Computed values

Q: What does PBE0 give for cubic O3PbZr (space group Pm-3m)?
A: The computed band gap is 4.1 eV.

Q: What does GFN1-xTB (tight binding) give for C (space group Fmmm) ([010], [001] shear strain component = +4.5%)?
A: The computed band gap is 0.0 eV.
When unstrained C (diamond, Fd-3m) is measured, the band gap is 5.4 eV (300 K).

Task: estimate the rVV10 result for CS2Ti2 (space group I4/mmm) ([110], [001] shear strain component = +2.25%).
Answer: computed band gap 0.0 eV

Task: estimate the GGA-PBEsol result for a sheet of ZrPtSe4 (remark: doubtful: the gap is so narrow that the bands may be crossed or inverted).
Answer: computed band gap 0.1 eV

Task: estimate the PBE0 result for Ti4PdPt3Sn4 (space group P-43m) (on the lattice of Ti4PdPt3Ge4).
Answer: computed band gap 2.0 eV

Task: estimate the GGA-PBEsol result for a two-dimensional structure of Te2W (in-plane εxx = εyy = -0.75%).
Answer: computed band gap 0.0 eV

Q: What does HSE06@PBE give for BrIn2P (space group P-6m2)?
A: The computed band gap is 1.0 eV.

Task: estimate the r²SCAN result for WMoO6 (space group P4mm).
Answer: computed band gap 0.3 eV

Task: estimate the vdW-DF-C09 result for AlBNAs (space group P-6m2).
Answer: computed band gap 0.0 eV

Q: What does MS2 give for HfZr2SiO8 (space group C2/m)?
A: The computed band gap is 2.8 eV.

Task: estimate the HSE06@PBE result for GeN8Si2Sn3 (space group C2) (under biaxial strain of +1.5% in the (001) plane).
Answer: computed band gap 2.3 eV

Q: What does LDA give for Ge3Si2Sn (space group P3m1) (uniaxial strain ∥ [0001]: -1%)?
A: The computed band gap is 0.0 eV.

Task: estimate the GGA-PBEsol result for In3Al2GaP3As3 (space group Cm) (-3% uniaxial strain along [001]).
Answer: computed band gap 1.0 eV

Task: estimate the HSE06@PBE result for HfO4Zr (space group Pc) (at p = 12 GPa).
Answer: computed band gap 6.3 eV

Q: What does PBE+D3(BJ) give for Pt2SnTe6 (space group P-3m1)?
A: The computed band gap is 0.0 eV.

Task: estimate the GGA-PBEsol result for Mg2Hg3Se5 (space group Imm2).
Answer: computed band gap 0.2 eV

Q: What does LDA give for Ge2Si2TaTi (space group F222) (under biaxial strain of +0.8% in the (001) plane)?
A: The computed band gap is 0.0 eV.

Task: estimate the GGA-PBEsol result for GeSi5C5Sn (space group Cm).
Answer: computed band gap 0.0 eV

Task: estimate the GGA-PBEsol result for CaO6SrTa2 (space group I-42m) (under biaxial strain of +3% in the (110) plane).
Answer: computed band gap 0.0 eV

Task: estimate the GGA-PBE result for Ag2CO3 (space group C2/m) (same cell size and shape as Na2CO3).
Answer: computed band gap 0.6 eV
Measurements on unstrained Ag2CO3 (monoclinic, P21/m) find a band gap of 2.5 eV.

Task: estimate the LDA result for Co4Nb3Ti (space group P4/mmm) (under biaxial strain of +1% in the (001) plane).
Answer: computed band gap 0.0 eV

Task: estimate the GGA-PBE result for MoAg (space group Pm-3m).
Answer: computed band gap 0.0 eV

Q: What does PBE+D3(BJ) give for GaAlSb2 (space group Cm)?
A: The computed band gap is 0.0 eV.

Task: estimate the vdW-DF-C09 result for H2Li2Pd (space group I4/mmm).
Answer: computed band gap 0.0 eV